DFT results

crystal & space group & case & theory & remark & result \\
\hline
ZnCdCu2F8 & #97 & - & PBE+U & - & highest spin magnetic moment among all atomic sites 0.774 μ_B \\
Na3F2Cl & C2/m & - & PET-MAD-S 1.6 (machine-learned potential) & - & V/N 15.4 Å³ per atom \\
AgCu2Sn & #160 & - & r2SCAN+D3(BJ) & - & density of electronic states g(E) within roughly 0.2 eV on either side of the Fermi level 0.207 states/eV per atom \\
RuZr2N3 & #164 & - & PET-OMAD-S (machine-learned potential) & - & K_0 258 GPa \\
Ti4Mo2CN & #164 & - & PET-MAD-S 1.6 (machine-learned potential) & - & formation enthalpy -0.72 eV per atom \\
Al4N3F3 & #5 & - & DFT (PBEsol) & - & conduction-band effective mass 0.34 m_e \\
WMoSe2Te2 & #156 & +1.6% uniaxial strain along [1-100] & rev-vdW-DF2 & - & strain averaged over the two transverse directions -0.314 % \\
Li2TaNbO6 & R3 & -3% uniaxial strain along [0001] & GLLB-SC & - & calculated E_g^dir 6.174 eV \\
Te2Ta2O9 & Fdd2 & - & DFT (PBEsol) & - & formation enthalpy -2.01 eV per atom \\
CaSrHf2O6 & P4/mmm & - & SevenNet-0 (machine-learned potential) & - & formation enthalpy -3.34 eV per atom \\
Cd4S2SeTe & P3m1 & - & r2SCAN meta-GGA & doubtful: it includes the strain energy of another functional's geometry & formation enthalpy -0.70 eV per atom \\
GaNbCS & #160 & - & optB88-vdW & doubtful: it includes the strain energy of another functional's geometry & formation enthalpy -0.36 eV per atom \\
LaY & #187 & at 8 GPa & DFT-LDA & - & relative volume change -15.31 % \\
boron arsenide (BAs) & #194 & - & WC & - & density of electronic states g(E) within roughly 0.2 eV on either side of the Fermi level 0.314 states/eV per atom; ⟨v_F⟩ 11.26 10⁵ m/s; energy difference ΔE with respect to the zincblende phase 958.4 meV per atom \\
CoNi2Si6 & Immm & +1.5% biaxial strain in the (001) plane & r2SCAN+rVV10 & doubtful: it includes the strain energy of another functional's geometry & energy difference ΔE with respect to the unstrained lattice 7.778 meV per atom \\
Co2Pt5NiSi8 & #8 & - & r2SCAN meta-GGA & doubtful: it includes the strain energy of another functional's geometry & formation enthalpy -0.62 eV per atom \\